Q: What does HSE06 (partly with r²SCAN force constants) + T-matrix give for Zr on C's site in 4H-SiC (P63mc) (4H polytype, quasi-cubic (k) C site, charge +2, Zr relaxed off the site) (remark: not checked against measurements; the defect's scattering is probably a little low; a charged defect's resonance can depend on the cell's size; from a small supercell, whose images affect the defect strongly)?
A: The lowest resonant phonon-scattering frequency (sharp or broad, from the scattering phase shifts) is 2.8 THz.